1. Zn₄Sn₃O₁₀ in P4̄2₁m: r²SCAN bulk modulus 162 GPa